Calculated properties

## PbGeTe4 (I422)
sX-LDA results
remark: doubtful: it includes the strain energy of another functional's geometry
enthalpy of mixing ΔH$_{mix}$ from the I4/mcm end members PbTe$_{2}$ and GeTe$_{2}$: 33.05 meV atom⁻¹